Calculated properties

compound  space group  system  observed  theory  result
VWGe4 (vanadium tungsten germanide)  P4/mmm  -  -  DFT (PBEsol)  unit-cell edge length a 3.272 Å; c 8.169 Å; mass per unit volume 9.971 g/cc; mean distance to the closest neighbouring atom 2.643 Å
rutile IrO2  -  P = 3 GPa  IrO2 (rutile, P42/mnm) at ambient pressure: a = 4.499, c = 3.155 Å; IrO2 (tetragonal, P42/mnm) at ambient pressure: density = 11.66 g/cm³  DFT (PBEsol)  unit-cell edge length a 4.453 Å; c 3.148 Å; mass per unit volume 11.93 g/cc; mean distance to the closest neighbouring atom 1.945 Å; minimum first-shell distance around Ir 1.945 Å; d_max from Ir to its first coordination shell 1.982 Å